Relaxed structures from a DFT study of W substituting for Sc at the coincidence interface of Al3Sc(111) with Ru(0001)

They can include metastable forms and reference structures, such as a clean host or a free molecule. Learned potentials proposed many of the starting structures, and made any amorphous part.

A periodic cell (Al54Ru52Sc17W), relaxed in r2SCAN with the first 25 atoms held:
124
Lattice="8.6688 5.0049 0 -8.6688 5.0049 0 0 0 22.5399" pbc="T T T"
Ru -1.45 5.388 18.533
Ru 0.716 7.213 18.533
Ru -1.947 8.177 18.533
Ru -0.723 2.644 18.589
Ru -3.371 3.463 18.593
Ru 3.981 3.914 18.589
Ru -5.94 4.21 18.589
Ru 1.167 4.574 18.629
Ru 6.015 5.798 18.593
Ru -3.961 6.318 18.629
Ru 3.344 6.512 18.593
Ru 0.113 9.886 18.629
Ru 1.996 1.921 18.665
Al 3.461 2.65 20.705
Al -2.259 2.723 20.696
Al 0.632 2.825 20.705
Al 4.818 5.204 20.696
Al -6.774 5.293 20.705
Al 3.428 7.845 20.696
Al -0.73 5.262 20.84
Al -2.417 7.616 20.84
Al 0.465 7.9 20.84
Sc -3.724 5.145 20.895
Sc 7.648 5.263 20.895
Sc 2.064 5.365 20.895
Al 0.551 1.095 0.644
Al 2 3.586 0.645
Al -5.234 6.091 0.646
Al -3.777 3.568 0.675
Sc -0.881 3.573 0.664
Sc 4.861 3.588 0.663
Al -2.318 6.083 0.681
Al 0.55 6.118 0.682
Al 3.456 6.111 0.675
Al 6.308 6.099 0.676
Al -0.915 8.583 0.683
Sc 2.006 8.617 0.663
Al -0.895 1.928 3.039
Sc 1.993 1.923 3.014
Al -5.235 4.426 3.039
Al -2.334 4.421 3.049
Al 0.551 4.424 3.037
Al 3.442 4.424 3.041
Al 6.319 4.423 3.048
Al -3.789 6.929 3.038
Sc -0.895 6.929 3.036
Al 1.994 6.939 3.05
Sc 4.884 6.929 3.035
Al 0.549 9.433 3.037
Al -2.347 2.768 5.41
Al 0.548 2.762 5.4
Al 3.438 2.758 5.401
Sc 1.994 5.246 5.427
Al -6.681 5.262 5.401
Sc -3.803 5.267 5.425
Al -0.906 5.252 5.396
Al 4.889 5.262 5.41
Sc 7.782 5.273 5.427
Al -2.347 7.777 5.397
Al 0.56 7.763 5.396
Al 3.432 7.757 5.41
Al 0.534 1.109 7.79
Al -3.825 3.603 7.789
Sc -0.916 3.629 7.771
Al 2.011 3.597 7.788
Sc 4.916 3.594 7.771
Al -5.245 6.08 7.788
Al -2.38 6.089 7.771
Al 0.567 6.073 7.77
Al 3.444 6.063 7.789
Al 6.344 6.127 7.788
Al -0.891 8.637 7.772
Sc 1.969 8.569 7.772
W 1.99 1.929 9.875
Sc -0.904 6.933 10.05
Sc 4.871 6.938 10.131
Al -0.76 2.154 10.248
Al 3.559 4.189 10.249
Al -5.503 4.442 10.249
Al 0.671 4.38 10.249
Al 6.536 4.537 10.186
Al -2.535 4.562 10.193
Al 1.963 6.699 10.192
Al -3.893 6.844 10.251
Al 0.519 9.57 10.252
Ru -1.191 1.031 12.35
Ru 3.466 2.344 12.319
Ru 0.892 2.981 12.315
Ru -7.04 5.438 12.318
Ru 0.243 5.823 12.303
Ru -2.418 6.49 12.307
Ru -0.503 8.456 12.308
Ru -1.754 3.756 12.365
Ru 5.464 4.237 12.361
Ru -4.312 4.6 12.352
Ru 2.823 5.122 12.356
Ru 2.284 7.761 12.37
Ru 4.887 6.921 12.563
Ru -0.657 2.632 14.438
Ru 3.942 3.858 14.437
Ru -5.966 4.271 14.438
Ru 1.297 4.581 14.424
Ru -8.628 4.986 14.424
Ru -1.326 5.368 14.404
Ru -4.018 6.194 14.425
Ru 0.669 7.323 14.404
Ru -2.02 8.075 14.403
Ru 1.995 1.919 14.477
Ru -3.309 3.482 14.493
Ru 6.004 5.726 14.491
Ru 3.295 6.552 14.495
Ru -1.072 1.106 16.522
Ru 3.537 2.331 16.526
Ru 0.869 3.05 16.526
Ru -1.767 3.833 16.513
Ru 5.531 4.224 16.514
Ru -4.435 4.676 16.524
Ru 2.823 4.982 16.523
Ru -7.088 5.386 16.526
Ru 0.195 5.754 16.466
Ru -2.453 6.569 16.465
Ru 4.887 6.924 16.517
Ru 2.222 7.718 16.514
Ru -0.422 8.454 16.465

A periodic cell (Al54Ru52Sc17W), relaxed in r2SCAN with the first 25 atoms held:
124
Lattice="8.6688 5.0049 0 -8.6688 5.0049 0 0 0 22.5399" pbc="T T T"
Ru -1.45 5.388 18.533
Ru 0.716 7.213 18.533
Ru -1.947 8.177 18.533
Ru -0.723 2.644 18.589
Ru -3.371 3.463 18.593
Ru 3.981 3.914 18.589
Ru -5.94 4.21 18.589
Ru 1.167 4.574 18.629
Ru 6.015 5.798 18.593
Ru -3.961 6.318 18.629
Ru 3.344 6.512 18.593
Ru 0.113 9.886 18.629
Ru 1.996 1.921 18.665
Al 3.461 2.65 20.705
Al -2.259 2.723 20.696
Al 0.632 2.825 20.705
Al 4.818 5.204 20.696
Al -6.774 5.293 20.705
Al 3.428 7.845 20.696
Al -0.73 5.262 20.84
Al -2.417 7.616 20.84
Al 0.465 7.9 20.84
Sc -3.724 5.145 20.895
Sc 7.648 5.263 20.895
Sc 2.064 5.365 20.895
Al 0.553 1.097 0.644
Al 2.001 3.585 0.644
Al -5.234 6.092 0.645
Al -3.777 3.57 0.675
Sc -0.881 3.575 0.664
Sc 4.865 3.589 0.664
Al -2.318 6.084 0.679
Al 0.55 6.118 0.679
Al 3.456 6.112 0.674
Al 6.309 6.1 0.676
Al -0.913 8.583 0.68
Sc 2.005 8.617 0.663
Al -0.892 1.927 3.038
Sc 1.996 1.926 3.016
Al -5.233 4.429 3.039
Al -2.331 4.423 3.049
Al 0.553 4.425 3.036
Al 3.442 4.426 3.039
Al 6.322 4.425 3.048
Al -3.786 6.931 3.037
Sc -0.893 6.93 3.029
Al 1.997 6.94 3.049
Sc 4.886 6.93 3.034
Al 0.551 9.436 3.036
Al -2.34 2.762 5.411
Al 0.548 2.762 5.399
Al 3.441 2.767 5.397
Al -6.671 5.262 5.398
Sc -3.78 5.269 5.421
Al -0.896 5.26 5.394
Sc 1.99 5.266 5.421
Al 4.886 5.267 5.41
Sc 7.775 5.26 5.423
Al -2.342 7.772 5.393
Al 0.556 7.767 5.393
Al 3.442 7.765 5.41
Al 0.522 1.1 7.784
Al -3.809 3.614 7.802
Sc -0.911 3.625 7.762
Al 2.013 3.621 7.78
Sc 4.918 3.6 7.761
Al -5.222 6.076 7.779
Al -2.35 6.109 7.766
Al 0.547 6.085 7.764
Al 3.44 6.072 7.803
Al 6.354 6.117 7.802
Al -0.88 8.612 7.767
Sc 1.979 8.576 7.761
W -0.895 6.937 9.833
Sc 1.999 1.933 10.076
Sc 4.883 6.944 10.138
Al -0.869 2.185 10.222
Al -5.467 4.326 10.225
Al 3.651 4.288 10.217
Al 6.562 4.402 10.212
Al -2.419 4.655 10.22
Al 1.844 6.755 10.214
Al 0.47 4.468 10.252
Al -3.7 7.001 10.256
Al 0.557 9.345 10.254
Ru -1.164 1.027 12.32
Ru 3.523 2.373 12.321
Ru 0.838 3.014 12.319
Ru -4.323 4.628 12.329
Ru 2.803 5.096 12.325
Ru -7.037 5.377 12.321
Ru 0.193 5.87 12.305
Ru -2.35 6.508 12.307
Ru -0.524 8.39 12.304
Ru -1.783 3.723 12.388
Ru 5.452 4.279 12.386
Ru 2.325 7.753 12.39
Ru 4.887 6.921 12.572
Ru 1.996 1.921 14.441
Ru -0.654 2.624 14.442
Ru 3.935 3.858 14.442
Ru -5.96 4.275 14.441
Ru 1.293 4.585 14.42
Ru -1.329 5.358 14.41
Ru -4.011 6.198 14.422
Ru 0.679 7.326 14.41
Ru -2.027 8.083 14.411
Ru 0.04 9.985 14.419
Ru -3.325 3.492 14.497
Ru 6.022 5.736 14.496
Ru 3.292 6.53 14.498
Ru -1.062 1.104 16.523
Ru 3.536 2.329 16.523
Ru 0.871 3.049 16.523
Ru -1.77 3.829 16.517
Ru 5.532 4.229 16.518
Ru -4.437 4.684 16.524
Ru 2.817 4.976 16.525
Ru -7.089 5.389 16.523
Ru 0.196 5.753 16.468
Ru -2.454 6.568 16.468
Ru 4.886 6.924 16.517
Ru 2.227 7.715 16.517
Ru -0.421 8.456 16.468

A periodic cell (Al54Ru52Sc17W), relaxed in r2SCAN with the first 25 atoms held:
124
Lattice="8.6688 5.0049 0 -8.6688 5.0049 0 0 0 22.5399" pbc="T T T"
Ru -1.45 5.388 18.533
Ru 0.716 7.213 18.533
Ru -1.947 8.177 18.533
Ru -0.723 2.644 18.589
Ru -3.371 3.463 18.593
Ru 3.981 3.914 18.589
Ru -5.94 4.21 18.589
Ru 1.167 4.574 18.629
Ru 6.015 5.798 18.593
Ru -3.961 6.318 18.629
Ru 3.344 6.512 18.593
Ru 0.113 9.886 18.629
Ru 1.996 1.921 18.665
Al 3.461 2.65 20.705
Al -2.259 2.723 20.696
Al 0.632 2.825 20.705
Al 4.818 5.204 20.696
Al -6.774 5.293 20.705
Al 3.428 7.845 20.696
Al -0.73 5.262 20.84
Al -2.417 7.616 20.84
Al 0.465 7.9 20.84
Sc -3.724 5.145 20.895
Sc 7.648 5.263 20.895
Sc 2.064 5.365 20.895
Al 0.543 1.04 0.649
Al 1.987 3.534 0.642
Al -5.247 6.038 0.649
Al -3.789 3.518 0.665
Sc -0.896 3.517 0.662
Sc 4.85 3.533 0.662
Al -2.327 6.032 0.682
Al 6.296 6.042 0.676
Al 0.536 6.063 0.684
Al 3.443 6.056 0.68
Al -0.925 8.53 0.678
Sc 1.996 8.56 0.663
Al -0.914 1.837 3.036
Sc 1.975 1.837 3.019
Al -5.252 4.339 3.037
Al -2.354 4.334 3.046
Al 0.529 4.336 3.034
Al 3.423 4.335 3.039
Al 6.298 4.33 3.046
Al -3.806 6.838 3.037
Sc -0.916 6.842 3.038
Al 1.975 6.849 3.048
Sc 4.865 6.841 3.023
Al 0.531 9.345 3.033
Al -2.368 2.635 5.392
Al 0.524 2.643 5.4
Al 3.419 2.635 5.404
Al -6.706 5.137 5.403
Sc -3.818 5.123 5.427
Al -0.928 5.135 5.401
Sc 1.965 5.139 5.417
Al 4.859 5.129 5.392
Sc 7.747 5.145 5.412
Al -2.377 7.643 5.401
Al 0.528 7.647 5.397
Al 3.407 7.631 5.396
Al 6.313 5.953 7.743
Al 0.491 0.953 7.794
Al -3.858 3.4 7.781
Sc 4.888 3.424 7.777
Sc -0.953 3.474 7.754
Al 1.975 3.463 7.789
Al -5.264 5.912 7.794
Al -2.429 5.915 7.806
Al 0.524 5.927 7.795
Al 3.407 5.89 7.758
Sc 1.949 8.414 7.766
Al -0.912 8.477 7.778
W 4.846 6.627 9.85
Sc 1.946 1.799 10.114
Sc -0.958 6.779 10.095
Al -1.048 2.082 10.211
Al -2.731 4.202 10.217
Al 0.456 4.3 10.247
Al 6.553 4.47 10.189
Al 2.046 6.517 10.227
Al -5.419 3.997 10.261
Al 3.707 4.146 10.273
Al -3.847 6.67 10.266
Al 0.597 9.279 10.252
Ru -4.358 4.722 12.338
Ru 2.833 5.095 12.346
Ru 0.263 5.802 12.329
Ru 4.906 7.055 12.299
Ru -0.494 8.476 12.347
Ru -1.113 1.056 12.377
Ru 3.541 2.377 12.35
Ru 0.86 3.052 12.366
Ru -1.687 3.867 12.391
Ru 5.496 4.269 12.385
Ru -7.085 5.369 12.357
Ru -2.44 6.587 12.373
Ru 2.216 7.766 12.377
Ru -0.663 2.657 14.45
Ru -3.316 3.507 14.445
Ru 1.316 4.6 14.438
Ru -1.326 5.413 14.433
Ru 5.972 5.808 14.43
Ru 3.354 6.587 14.424
Ru 0.674 7.328 14.428
Ru -2.021 8.121 14.438
Ru 2.005 1.931 14.459
Ru 3.963 3.884 14.454
Ru -5.959 4.272 14.45
Ru -8.623 5.001 14.453
Ru -4.016 6.223 14.461
Ru -1.087 1.123 16.513
Ru 3.533 2.347 16.529
Ru 0.875 3.058 16.523
Ru -1.783 3.844 16.51
Ru 5.538 4.27 16.512
Ru -4.429 4.677 16.521
Ru 2.842 5.011 16.511
Ru -7.082 5.399 16.528
Ru 0.203 5.761 16.477
Ru -2.454 6.591 16.486
Ru 4.89 6.951 16.502
Ru 2.242 7.708 16.507
Ru -0.415 8.465 16.48

A periodic cell (Al54Ru52Sc17W), relaxed in r2SCAN with the first 25 atoms held:
124
Lattice="8.6688 5.0049 0 -8.6688 5.0049 0 0 0 22.5399" pbc="T T T"
Ru -1.45 5.388 18.533
Ru 0.716 7.213 18.533
Ru -1.947 8.177 18.533
Ru -0.723 2.644 18.589
Ru -3.371 3.463 18.593
Ru 3.981 3.914 18.589
Ru -5.94 4.21 18.589
Ru 1.167 4.574 18.629
Ru 6.015 5.798 18.593
Ru -3.961 6.318 18.629
Ru 3.344 6.512 18.593
Ru 0.113 9.886 18.629
Ru 1.996 1.921 18.665
Al 3.461 2.65 20.705
Al -2.259 2.723 20.696
Al 0.632 2.825 20.705
Al 4.818 5.204 20.696
Al -6.774 5.293 20.705
Al 3.428 7.845 20.696
Al -0.73 5.262 20.84
Al -2.417 7.616 20.84
Al 0.465 7.9 20.84
Sc -3.724 5.145 20.895
Sc 7.648 5.263 20.895
Sc 2.064 5.365 20.895
Al 0.558 1.097 0.652
Al -3.773 3.57 0.681
Sc -0.878 3.572 0.671
Al 2.005 3.585 0.651
Sc 4.867 3.591 0.671
Al -5.231 6.094 0.653
Al -2.314 6.084 0.686
Al 0.552 6.118 0.686
Al 3.461 6.112 0.679
Al 6.314 6.099 0.683
Al -0.91 8.584 0.69
Sc 2.009 8.616 0.68
Al -0.886 1.929 3.046
Sc 2.004 1.914 3.041
Al 0.561 4.423 3.043
Al 3.449 4.424 3.048
Al -3.777 6.932 3.045
Al -5.233 4.423 3.061
Al -2.322 4.425 3.056
Al 6.325 4.426 3.056
Sc -0.88 6.935 3.052
Al 2.003 6.947 3.067
Sc 4.886 6.935 3.05
Al 0.564 9.43 3.057
Al -2.344 2.763 5.432
Al 0.57 2.756 5.426
Al 3.447 2.754 5.427
Sc 2.009 5.245 5.42
Sc -3.767 5.273 5.416
Al -0.885 5.267 5.414
Al 4.898 5.283 5.431
Sc 7.772 5.279 5.419
Al -2.324 7.773 5.413
Al 0.585 7.777 5.438
Al -6.668 5.234 5.463
Al 3.429 7.77 5.455
W 1.988 8.556 7.719
Al 0.563 1.052 7.795
Al -3.863 3.596 7.788
Sc -0.899 3.645 7.775
Al 2.04 3.611 7.789
Sc 4.953 3.607 7.772
Al -5.247 6.02 7.788
Al -2.364 6.096 7.762
Al 0.616 6.122 7.768
Al 3.44 6.112 7.785
Al 6.367 6.139 7.791
Al -0.807 8.637 7.77
Sc -0.914 6.907 10.043
Sc 2.009 1.931 10.088
Sc 4.9 6.926 10.118
Al -0.849 2.191 10.228
Al -5.5 4.275 10.165
Al 3.661 4.283 10.212
Al 0.62 4.434 10.228
Al -2.569 4.557 10.178
Al 6.605 4.57 10.19
Al 1.977 6.714 10.157
Al -3.806 6.906 10.229
Al 0.573 9.418 10.176
Ru -1.178 1.048 12.349
Ru 3.541 2.363 12.338
Ru 0.832 3.028 12.331
Ru -4.35 4.613 12.309
Ru 2.812 5.077 12.341
Ru -7.066 5.357 12.3
Ru 0.232 5.808 12.315
Ru -2.427 6.497 12.313
Ru -0.479 8.459 12.299
Ru -1.776 3.761 12.37
Ru 5.474 4.25 12.357
Ru 2.285 7.737 12.352
Ru 4.889 6.919 12.557
Ru 1.992 1.916 14.437
Ru -0.664 2.638 14.445
Ru 3.947 3.863 14.438
Ru -5.969 4.263 14.428
Ru 1.295 4.585 14.429
Ru -1.331 5.369 14.41
Ru -4.019 6.183 14.423
Ru 0.671 7.322 14.407
Ru -2.016 8.08 14.401
Ru 0.035 9.988 14.421
Ru -3.327 3.494 14.478
Ru 6.008 5.732 14.485
Ru 3.296 6.537 14.486
Ru -1.07 1.107 16.52
Ru 3.533 2.328 16.518
Ru 0.873 3.047 16.521
Ru -1.778 3.832 16.514
Ru 5.533 4.226 16.516
Ru -4.443 4.675 16.519
Ru 2.824 4.98 16.521
Ru -7.089 5.387 16.517
Ru 0.194 5.754 16.469
Ru -2.456 6.571 16.467
Ru 4.884 6.926 16.513
Ru 2.225 7.714 16.512
Ru -0.422 8.454 16.467

A slab (Al54Ru52Sc17W), relaxed in r2SCAN with the first 25 atoms held:
124
Lattice="8.6688 5.0049 0 -8.6688 5.0049 0 0 0 33.41" pbc="T T F"
Ru -1.451 5.388 12.631
Ru 0.715 7.212 12.631
Ru -1.948 8.176 12.631
Ru -0.724 2.643 12.686
Ru -3.372 3.462 12.69
Ru 3.98 3.913 12.686
Ru -5.941 4.21 12.686
Ru 1.166 4.573 12.726
Ru 6.014 5.797 12.69
Ru -3.962 6.317 12.726
Ru 3.343 6.512 12.69
Ru 0.112 9.886 12.726
Ru 1.995 1.92 12.762
Al 3.46 2.649 14.802
Al -2.259 2.723 14.794
Al 0.631 2.825 14.802
Al 4.817 5.203 14.794
Al -6.775 5.292 14.802
Al 3.427 7.845 14.794
Al -0.731 5.261 14.937
Al -2.418 7.616 14.937
Al 0.465 7.899 14.937
Sc -3.725 5.145 14.993
Sc 7.647 5.262 14.993
Sc 2.063 5.365 14.993
Ru -1.111 1.146 6.504
Ru 3.547 2.308 6.502
Ru 0.882 3.063 6.501
Ru -1.789 3.835 6.504
Ru 5.547 4.231 6.504
Ru -4.45 4.615 6.504
Ru 2.883 4.991 6.504
Ru -7.11 5.382 6.501
Ru 0.206 5.763 6.5
Ru -2.446 6.547 6.501
Ru 4.885 6.921 6.505
Ru 2.226 7.691 6.505
Ru -0.441 8.453 6.5
Ru 1.996 1.917 8.514
Ru -0.673 2.674 8.518
Ru -3.346 3.463 8.524
Ru 3.986 3.849 8.519
Ru -5.995 4.233 8.518
Ru 1.317 4.597 8.515
Ru -1.354 5.377 8.508
Ru 6.005 5.769 8.523
Ru -4.012 6.169 8.516
Ru 3.328 6.527 8.523
Ru 0.674 7.295 8.508
Ru -2.001 8.094 8.507
Ru 0.014 9.999 8.515
Ru -1.085 1.122 10.613
Ru 3.532 2.323 10.617
Ru 0.874 3.05 10.616
Ru -1.798 3.832 10.609
Ru 5.547 4.247 10.61
Ru -4.445 4.656 10.614
Ru 2.841 4.984 10.613
Ru -7.094 5.39 10.617
Ru 0.192 5.745 10.581
Ru -2.46 6.573 10.581
Ru 4.883 6.925 10.595
Ru 2.233 7.689 10.608
Ru -0.419 8.456 10.58
Al 0.55 1.099 17.279
Al -3.78 3.568 17.305
Sc -0.881 3.576 17.298
Al 1.999 3.586 17.281
Sc 4.86 3.588 17.296
Al -5.238 6.094 17.28
Al -2.322 6.083 17.316
Al 0.55 6.118 17.316
Al 3.455 6.114 17.305
Al 6.306 6.101 17.306
Al -0.917 8.586 17.317
Sc 2.001 8.619 17.296
Sc 1.991 1.927 19.644
Al -0.898 1.931 19.672
Al -5.238 4.428 19.673
Al -2.335 4.423 19.679
Al 0.551 4.429 19.666
Al 3.439 4.427 19.672
Al 6.316 4.425 19.678
Al -3.791 6.929 19.665
Sc -0.898 6.932 19.657
Al 1.994 6.942 19.678
Sc 4.881 6.932 19.653
Al 0.544 9.438 19.666
Al -2.344 2.759 22.032
Al 0.545 2.759 22.026
Al 3.429 2.767 22.027
Al -6.676 5.271 22.029
Sc -3.786 5.27 22.046
Al -0.9 5.26 22.023
Sc 1.984 5.271 22.045
Al 4.872 5.27 22.035
Sc 7.767 5.262 22.047
Al -2.354 7.773 22.018
Al 0.552 7.774 22.019
Al 3.438 7.774 22.031
Al 0.521 1.087 24.426
Al -3.79 3.628 24.426
Sc -0.901 3.595 24.378
Al 1.987 3.627 24.422
Sc 4.873 3.603 24.378
Al -5.214 6.089 24.427
Al -2.355 6.095 24.398
Al 0.551 6.098 24.398
Al 3.41 6.091 24.429
Al 6.343 6.092 24.43
Al -0.901 8.621 24.397
Sc 1.992 8.609 24.378
W -0.905 6.948 26.404
Sc 1.987 1.941 26.704
Sc 4.873 6.944 26.707
Al -0.903 1.894 26.88
Al 6.384 4.373 26.89
Al -5.202 4.464 26.888
Al -2.323 4.53 26.89
Al 0.514 4.53 26.895
Al 3.393 4.464 26.885
Al -3.706 6.922 26.888
Al 1.9 6.922 26.891
Al 0.479 9.379 26.887

A slab (Al54Ru52Sc17W), relaxed in r2SCAN with the first 25 atoms held:
124
Lattice="8.6688 5.0049 0 -8.6688 5.0049 0 0 0 33.41" pbc="T T F"
Ru -1.451 5.388 12.631
Ru 0.715 7.212 12.631
Ru -1.948 8.176 12.631
Ru -0.724 2.643 12.686
Ru -3.372 3.462 12.69
Ru 3.98 3.913 12.686
Ru -5.941 4.21 12.686
Ru 1.166 4.573 12.726
Ru 6.014 5.797 12.69
Ru -3.962 6.317 12.726
Ru 3.343 6.512 12.69
Ru 0.112 9.886 12.726
Ru 1.995 1.92 12.762
Al 3.46 2.649 14.802
Al -2.259 2.723 14.794
Al 0.631 2.825 14.802
Al 4.817 5.203 14.794
Al -6.775 5.292 14.802
Al 3.427 7.845 14.794
Al -0.731 5.261 14.937
Al -2.418 7.616 14.937
Al 0.465 7.899 14.937
Sc -3.725 5.145 14.993
Sc 7.647 5.262 14.993
Sc 2.063 5.365 14.993
Ru -1.111 1.146 6.503
Ru 3.548 2.308 6.502
Ru 0.882 3.063 6.501
Ru -1.789 3.835 6.504
Ru 5.547 4.231 6.504
Ru -4.45 4.615 6.504
Ru 2.883 4.991 6.504
Ru -7.11 5.382 6.501
Ru 0.207 5.763 6.5
Ru -2.447 6.547 6.5
Ru 4.885 6.921 6.505
Ru 2.225 7.691 6.505
Ru -0.44 8.453 6.5
Ru 1.996 1.917 8.514
Ru -0.673 2.674 8.518
Ru -3.346 3.463 8.523
Ru 3.986 3.849 8.519
Ru -5.994 4.233 8.518
Ru 1.317 4.597 8.515
Ru -1.354 5.377 8.508
Ru 6.005 5.769 8.523
Ru -4.012 6.169 8.516
Ru 3.328 6.528 8.523
Ru 0.674 7.295 8.508
Ru -2.001 8.094 8.508
Ru 0.014 9.999 8.515
Ru -1.085 1.122 10.612
Ru 3.533 2.323 10.616
Ru 0.874 3.05 10.616
Ru -1.797 3.832 10.608
Ru 5.547 4.247 10.609
Ru -4.445 4.656 10.614
Ru 2.841 4.984 10.613
Ru -7.094 5.39 10.617
Ru 0.193 5.745 10.581
Ru -2.46 6.573 10.581
Ru 4.883 6.925 10.595
Ru 2.233 7.689 10.608
Ru -0.419 8.456 10.58
Al 0.553 1.099 17.282
Al -3.777 3.567 17.307
Sc -0.881 3.573 17.296
Al 2 3.587 17.285
Sc 4.861 3.59 17.296
Al -5.237 6.096 17.283
Al -2.32 6.083 17.318
Al 0.547 6.119 17.317
Al 3.456 6.114 17.307
Al 6.307 6.099 17.309
Al -0.916 8.582 17.32
Sc 2.003 8.621 17.294
Al -0.898 1.927 19.664
Sc 1.994 1.918 19.66
Al -5.24 4.422 19.666
Al -2.33 4.423 19.676
Al 0.551 4.426 19.663
Al 3.439 4.425 19.666
Al 6.317 4.424 19.676
Al -3.784 6.928 19.664
Sc -0.89 6.934 19.676
Sc 4.877 6.933 19.666
Al 1.993 6.951 19.674
Al 0.554 9.43 19.663
Al -2.346 2.754 22.042
Al 0.557 2.759 22.039
Al 3.43 2.758 22.038
Al -6.677 5.248 22.031
Sc -3.786 5.264 22.026
Al -0.899 5.272 22.046
Sc 1.994 5.26 22.024
Al 4.884 5.271 22.044
Sc 7.77 5.266 22.026
Al -2.337 7.76 22.041
Al 0.564 7.775 22.031
Al 3.422 7.775 22.029
W 1.995 8.598 24.167
Al 0.562 1.022 24.42
Al -3.853 3.622 24.418
Sc -0.899 3.594 24.36
Al 1.992 3.641 24.424
Sc 4.882 3.595 24.358
Al -5.245 6.03 24.42
Al -2.382 6.074 24.429
Al 0.602 6.141 24.422
Al 3.383 6.141 24.419
Al 6.367 6.074 24.429
Al -0.83 8.623 24.418
Sc 1.991 1.954 26.715
Sc -0.918 6.925 26.716
Sc 4.899 6.925 26.716
Al -0.888 1.89 26.836
Al -5.299 4.393 26.795
Al -2.386 4.446 26.837
Al 6.363 4.442 26.845
Al 0.577 4.461 26.832
Al 3.404 4.462 26.834
Al -3.796 6.897 26.837
Al 1.992 7.01 26.794
Al 0.613 9.399 26.794

A slab (Al54Ru52Sc17W), relaxed in r2SCAN with the first 25 atoms held:
124
Lattice="8.6688 5.0049 0 -8.6688 5.0049 0 0 0 33.41" pbc="T T F"
Ru -1.451 5.388 12.631
Ru 0.715 7.212 12.631
Ru -1.948 8.176 12.631
Ru -0.724 2.643 12.686
Ru -3.372 3.462 12.69
Ru 3.98 3.913 12.686
Ru -5.941 4.21 12.686
Ru 1.166 4.573 12.726
Ru 6.014 5.797 12.69
Ru -3.962 6.317 12.726
Ru 3.343 6.512 12.69
Ru 0.112 9.886 12.726
Ru 1.995 1.92 12.762
Al 3.46 2.649 14.802
Al -2.259 2.723 14.794
Al 0.631 2.825 14.802
Al 4.817 5.203 14.794
Al -6.775 5.292 14.802
Al 3.427 7.845 14.794
Al -0.731 5.261 14.937
Al -2.418 7.616 14.937
Al 0.465 7.899 14.937
Sc -3.725 5.145 14.993
Sc 7.647 5.262 14.993
Sc 2.063 5.365 14.993
W -0.897 6.917 4.905
Ru 0.339 5.644 6.398
Ru -2.621 6.503 6.398
Ru -0.394 8.625 6.397
Ru -1.12 1.164 6.502
Ru 3.555 2.327 6.505
Ru 0.859 3.062 6.505
Ru -1.788 3.818 6.48
Ru 5.532 4.242 6.48
Ru -4.466 4.602 6.505
Ru 2.904 4.99 6.501
Ru -7.097 5.369 6.507
Ru 4.887 6.925 6.499
Ru 2.241 7.693 6.48
Ru 1.995 1.918 8.527
Ru -0.674 2.683 8.52
Ru -3.351 3.467 8.513
Ru 3.994 3.847 8.52
Ru -6.003 4.225 8.519
Ru -1.347 5.398 8.493
Ru 6.009 5.772 8.513
Ru 3.327 6.523 8.512
Ru 0.651 7.291 8.495
Ru -1.985 8.076 8.492
Ru 0.026 0.029 8.575
Ru 1.345 4.566 8.575
Ru -4.054 6.162 8.577
Ru -1.102 1.134 10.619
Ru 3.524 2.338 10.634
Ru 0.866 3.036 10.633
Ru -1.799 3.84 10.601
Ru 5.555 4.246 10.603
Ru -4.446 4.636 10.62
Ru 2.86 4.994 10.62
Ru -7.077 5.391 10.633
Ru 0.189 5.751 10.572
Ru -2.453 6.574 10.572
Ru 4.884 6.925 10.583
Ru 2.228 7.684 10.602
Ru -0.422 8.451 10.572
Al 0.552 1.097 17.28
Al -3.778 3.568 17.305
Sc -0.882 3.573 17.294
Al 1.998 3.585 17.281
Sc 4.86 3.59 17.292
Al -5.237 6.095 17.281
Al -2.319 6.084 17.319
Al 0.548 6.119 17.319
Al 3.454 6.114 17.307
Al 6.306 6.1 17.308
Al -0.916 8.583 17.32
Sc 2.004 8.619 17.293
Sc 1.993 1.927 19.649
Al -0.896 1.928 19.666
Al -5.234 4.429 19.666
Al -2.333 4.423 19.677
Al 0.55 4.428 19.665
Al 3.438 4.428 19.666
Al 6.318 4.423 19.677
Al -3.788 6.931 19.666
Sc -0.897 6.931 19.672
Al 1.993 6.944 19.678
Sc 4.882 6.931 19.659
Al 0.546 9.435 19.665
Al -2.344 2.768 22.025
Al 0.549 2.768 22.018
Al 3.441 2.761 22.018
Al -6.682 5.264 22.021
Sc -3.784 5.27 22.045
Al -0.898 5.266 22.039
Sc 1.986 5.269 22.044
Al 4.885 5.263 22.027
Sc 7.77 5.261 22.047
Al -2.343 7.768 22.037
Al 0.547 7.768 22.037
Al 3.432 7.765 22.025
Sc -0.899 3.586 24.349
Sc 4.866 3.605 24.349
Sc 2 8.613 24.349
Al 0.523 1.078 24.42
Al -3.784 3.629 24.42
Al 1.983 3.63 24.417
Al -5.209 6.094 24.421
Al 3.405 6.094 24.424
Al 6.343 6.084 24.423
Al -2.32 6.116 24.538
Al 0.519 6.117 24.535
Al -0.901 8.576 24.539
Sc 1.986 1.938 26.711
Sc 4.875 6.943 26.715
Al -2.433 4.439 26.774
Al 0.627 4.444 26.77
Al 6.362 4.511 26.777
Al -3.833 6.865 26.772
Al 2.025 6.868 26.775
Al 0.501 9.516 26.773
Al -0.902 1.949 26.88
Al -5.248 4.436 26.883
Al 3.44 4.435 26.881
